Calculated properties

Ag₆InSn (P4/mmm, #123) by PET-OMAD-S (machine-learned potential) -> lowest zone-center optical phonon frequency (negative if imaginary) 65.99 1/cm